First-principles data

When Ba2 La1 Nb1 O6 (#87) is calculated with r²SCAN, the mean atoms-in-molecules (AIM) basin volume for Ba is 23.8 Å3, the mean atoms-in-molecules (AIM) basin volume for La is 17.7 Å3, the mean atoms-in-molecules (AIM) basin volume for Nb is 8.9 Å3 and the mean atoms-in-molecules (AIM) basin volume for O is 14.6 Å3.
When Si1 Zr3 (#139) is calculated with r²SCAN, the mean atoms-in-molecules (AIM) basin volume for Zr is 18.4 Å3 and the mean atoms-in-molecules (AIM) basin volume for Si is 25.8 Å3.